Calculated properties

1. monoclinic HfO2(-111) fluorinated to 18.3 F atoms/nm², surface Hf atom (bonded to 3 O and 4 F, and to O of the adsorbate; 2.1 Å below the adsorbate-free surface's top heavy atom) beside intact adsorbed CF3COOH, coverage 0.76 per nm²: r2SCAN on r2SCAN+rVV10 geometries (remark: the surface is metastable, as it has a lower form; a bond of the surface opens) ground-state q_Bader(Hf) 2.74 e, final-state partial charge on Hf from Bader analysis, including the charge of the core hole 2.92 e